Simulation summary

Compound	Symmetry	System	Functional	Remark	Result
free pair of neutral potassium and iron atoms	-	lowest electronic state found	scalar-relativistic r2SCAN	-	energy of the highest occupied orbital at an internuclear distance of 0.2 Å -4.14 eV; energy of the highest occupied orbital at an internuclear distance of 0.25 Å -4.08 eV; energy of the highest occupied orbital at an internuclear distance of 0.3 Å -2.87 eV; energy of the highest occupied orbital at an internuclear distance of 0.35 Å -2.68 eV; energy of the highest occupied orbital at an internuclear distance of 0.4 Å -2.47 eV; energy of the highest occupied orbital at an internuclear distance of 0.45 Å -2.28 eV
clean Si(001)-2×1	-	band of the wag of SiH2 bonded to Si (mixed with the wag of H bonded to two Si; one mode per cell) at the reacting site after the step Si2H6(g) → Si2H5* + H* (at the two atoms of one dimer (bare Si and bare Si)), 2.4 nm² cell	rev-vdW-DF2	the product may have lower forms	harmonic frequency 788 cm^-1
amorphous phase of In-Ga-Zn-O with 3:1:2 cation stoichiometry	-	Zn atom (bonded to 4 O; to 5 O without the defect; 2.69 Å from the defect) at interstitial H (charge -1; as a hydroxyl; nearest metals Zn at 2.3 Å, Ga at 2.4 Å, Zn at 2.7 Å, In at 2.8 Å and Ga at 2.8 Å)	r²SCAN	such values missed their lab check; a learned potential made the glass; it may ionize in a larger cell; metals trap two of the electrons, and in HSE06 such forms are almost never as stable as charge +1; includes a lasting rearrangement of the glass	⁶⁷Zn quadrupole coupling constant (C_Q) 19.5 MHz; EFG asymmetry parameter η 0.43
InGaZnO$_{4}$ (amorphous, quench rate = 270 K/ps)	-	O atom (bonded to 1 In, 1 Ga and 1 Zn; 3.85 Å from the defect) at interstitial H (charge +1; as a hydroxyl; nearest metals Ga at 2.3 Å, In at 2.5 Å, Ga at 2.5 Å, Zn at 2.6 Å and Ga at 2.7 Å)	HSE06 on r2SCAN geometries	such values missed their lab check; a learned potential made the glass	¹⁷O C_Q 6.37 MHz
gas-phase dissociative electron attachment e⁻ + HfEtCl2 → HfCl2 + C2H5⁻	-	-	ωB97M-V//ωB97X-D3(BJ)	not checked against measurements	reaction threshold energy from thermochemistry at 0 K 3.03 eV
2H-tungsten diselenide	-	point defect Na$_{\mathrm{W}}$, with the pure elements as reservoirs	HSE06	a hybrid suits this metal reservoir poorly; not checked against measurements	formation energy with the Fermi level at midgap 4.19 eV; favoured charge state with the Fermi energy at the middle of the band gap -1 e; defect formation energy ΔH$_{D}$,q (q = 0, E$_{F}$ = E$_{V}$) 4.47 eV; defect formation energy ΔH$_{D}$,q (q = -1, E$_{F}$ = E$_{V}$) 4.95 eV; defect formation energy ΔH$_{D}$,q (q = -2, E$_{F}$ = E$_{V}$) 5.87 eV
the aqueous half-reaction [VOF2(H2O)3]⁺ + H⁺ + e⁻ ⇌ [VF2(OH)(H2O)3]⁺	-	-	r2SCAN-D4/SMD//B3LYP-D4 with no outer waters	the same calculation in ωB97M-V/SMD missed its lab check; the method's mean absolute error on like measurements is 0.26 V	standard potential E° vs. SHE 0.54 V
hydroxylated α-cristobalite SiO$_{2}$(101) (4.9 OH/nm², single silanols)	-	etch step (*O)3SiH + HCl(g) → (*O)3SiCl + H2(g) (HCl replacing H), 1.63 nm² cell	transition-state theory on HSE06-D3(BJ)//r2SCAN+rVV10	r2SCAN+rVV10 missed its lab check on barriers	log10 of the reaction rate per free site in s⁻¹ from the gas phase at 1 Torr and 25 °C -19.9; log10 of the reaction rate per free site in s⁻¹ from the gas phase at 1 Torr and 250 °C -10.3; log10 of the reaction rate per free site in s⁻¹ from the gas phase at 1 Torr and 600 °C -5.0; log10 of the rate constant in s⁻¹ for reaction from the adsorbed state at 25 °C -17.8; log10 of the rate constant in s⁻¹ for reaction from the adsorbed state at 250 °C -4.9; log10 of the rate constant in s⁻¹ for reaction from the adsorbed state at 600 °C 2.0
triply charged cation [Ga(C$_{3}$H$_{4}$N$_{2}$)(H$_{2}$O)$_{5}$]³⁺ in water	-	octahedral, singlet, ligand bound by 1 ring N, protonated at ring N; ligand, in any protonation state: pyrazole	B3LYP-D4/C-PCM with no outer waters	-	O-H bond distance (most positive H) 0.974 angstrom; ZPE 526.1 kJ mol⁻¹; coordination number of Ga 6
the reaction CH2N* → CH2* + N* on Al/Rh-terminated RhAl(110)	-	-	harmonic transition-state theory on RPBE//rev-vdW-DF2	-	log10(k$_{1}$/s⁻¹), forward step, T = 200 °C -9.2; log10(k$_{1}$/s⁻¹), forward step, T = 300 °C -5.3; log10(k$_{1}$/s⁻¹), forward step, T = 400 °C -2.5; log10 of the reverse rate constant in s⁻¹ at 300 °C, per site at unit coverages 3.4
β-phase ZrF$_{4}$(100)	-	reaction Zr(dmae)* + F* + Hdmae(g) → Zr(dmae)2* + HF(g) (dmae = 2-dimethylaminoethoxide) at a top Zr atom (originally bonded to 6 F), 1.54 nm² cell	rev-vdW-DF2//r2SCAN+rVV10	not checked against measurements; a state may be metastable	ligand uptake energy (negative = exothermic) 0.21 eV
gas-phase dissociative ionization e⁻ + TaMeCl2 → TaMeCl + Cl⁺ + 2 e⁻	-	-	B2GP-PLYP-D3(BJ)//ωB97X-D3(BJ)	not checked against measurements; a ground state's spin is unsure	reaction threshold energy from thermochemistry at 0 K 18.05 eV
clean Cu(111) vs. amorphous SiO$_{2}$ with 4.1 OH/nm²	-	initial uptake of pentakis(dimethylamido)tantalum after the inhibitor bis(dimethylamino)dimethylsilane (100 Pa; a full layer wherever it stays), precursor at 10 Pa	transition-state theory on r2SCAN+rVV10 (no better than guessing on published processes)	this method missed its lab check on sticking probabilities; first steps on ideal surfaces, not a film's selectivity; one patch of a glass that a learned potential made; the slab has a lower form; this approach missed its lab check on selectivity; uptake on Cu(111) may be too high; uptake on SiO2 may be too high	log10 of the relative uptake rate on Cu(111) versus SiO$_{2}$ at 150 °C 16.0; log10 of the relative uptake rate on Cu(111) versus SiO$_{2}$ at 250 °C 14.8; log10 of the relative uptake rate on Cu(111) versus SiO$_{2}$ at 350 °C 13.8
zirconium nitride (ZrN)	Fm$\bar{3}$m, #225	aluminum diffusing by the vacancy mechanism, on N's site, paired with a vacancy of N	PBEsol on r2SCAN geometries	the same calculation in r2SCAN missed its lab check	E$_{a}$ for diffusion at constant c$_{v}$ 2.32 eV
orthorhombic Pca2_1 HfO$_{2}$ with La and Ce on 6.25% and 3.12% of the cation sites and compensating V_O on 1.56% of the O sites	-	stress-free, one quasi-random Hf29La2CeO63 cell	r2SCAN+rVV10	-	effective coordination number (ECN) of La 6.6; average bond length of La 2.392 angstrom; effective coordination number (ECN) of Hf 6.6; average bond length of Hf 2.131 angstrom; effective coordination number (ECN) of Ce 6.8; average bond length of Ce 2.273 angstrom
H$_{2}$S adsorption complex on clean Ag(111)	-	coverage 0.87 per nm², intact	rev-vdW-DF2	the same calculation in r2SCAN+rVV10 missed its lab check	E$_{ad}$ (negative values indicate attraction to the surface) -0.34 eV
orthorhombic (Pca2_1) ZrO$_{2}$(001) ferroelectric capacitor with B-terminated ZrB$_{2}$(0001) electrodes at zero bias	-	8 cation planes thick, AlB2-type ZrB2 strained to fit the film, abrupt single-domain model, polarization counted from cubic fluorite	LDA on r2SCAN+rVV10 geometries	the same calculation in r2SCAN+rVV10 missed its lab check; includes any change in the interface's bonding	change in the interfacial barrier E$_{C}$ − E$_{F}$ on ferroelectric switching (P away from minus toward the electrode) -0.11 eV
zinc oxide (ZnO)	-	point defect Cd$_{\mathrm{Zn}}$, neutral	r²SCAN	-	Cd self-force constant along the softest principal axis 10.7 eV/Å²; on-site force constant of Cd along the intermediate principal axis 11.7 eV/Å²; Cd self-force constant along the stiffest principal axis 11.7 eV/Å²
dissociation of adsorbed SiCl into adsorbed Cl and Si on Si-terminated tetragonal MoSi$_{2}$(112)	-	-	harmonic transition-state theory on r2SCAN+rVV10//rev-vdW-DF2	the same calculation in rev-vdW-DF2 missed its lab check on barriers; the saddle has no imaginary mode on a rigid slab; the saddle is mainly another motion than the bond's breaking	log10 of the reverse rate constant in s⁻¹ at 300 °C, per site at unit coverages 3.0
bare α-Al$_{2}$O$_{3}$ (0001) substrate	-	surface O atom (bonded to 3 Al, and to Hf of the adsorbate; 0.1 Å below the adsorbate-free surface's top heavy atom; one of 3 alike) beside intact adsorbed HfCl4, coverage 0.73 per nm²	r2SCAN+rVV10	at best metastable, as a reacted form is lower	shortest O-Al bond distance 1.82 angstrom; O-Al bond length (max) 2.01 angstrom; distance from surface O to the bonded Hf atom of the adsorbate 2.12 angstrom
amorphous In-Ga-Zn oxide (In:Ga:Zn = 2:1:2)	-	In atom (bonded to 5 O; 2.64 Å from the defect) at interstitial H (charge +1; as a hydroxyl; nearest metals Zn at 2.5 Å, Zn at 2.5 Å, Zn at 2.5 Å, In at 2.6 Å and In at 2.7 Å)	r²SCAN	such values missed their lab check, which had only other elements; a learned potential made the glass; the structure isn't a minimum in HSE06	¹¹⁵In NMR quadrupolar coupling parameter C_Q 252 MHz; EFG asymmetry parameter η 0.23
the gas-phase reaction ZnEt2(NCMe) → ZnEt2 + MeCN	-	NCMe: acetonitrile	PBE0-D3(BJ)	not checked against measurements; a ligand is only loosely held	bond-breaking enthalpy at 298 K 17.5 kJ mol⁻¹; reaction entropy at a temperature of 298 K and a pressure of 1 bar 113 J/(mol K)
one aluminum atom on free-standing monolayer 1H-TaS$_{2}$ with oxygen in place of one sulfur of the upper face	-	-	rev-vdW-DF2	not checked against measurements	top-to-bottom penetration barrier (E$_{b}$) from the as-landed adsorbed state 2.91 eV; penetration barrier from below, relative to the landing site 2.68 eV
beta-silicon nitride	-	nearest-neighbor P$_{\mathrm{Si}}$–B$_{\mathrm{Si}}$ pair, charge -1, spin 1/2, about C1 symmetry, nucleus: B with 4 N at 1.59 to 1.61 Å, part of the defect, 3.04 Å from the atom with the most spin	HSE06	this charge is never the stable one	nuclear quadrupole coupling constant of ¹¹B -0.24 MHz; EFG asymmetry parameter η 0.56; N↑ − N↓ in the atom's Voronoi cell 0.056 electrons; l = 0 projected spin population in the atom's PAW sphere 0.013 electrons; integrated p spin density inside the atomic PAW sphere 0.038 electrons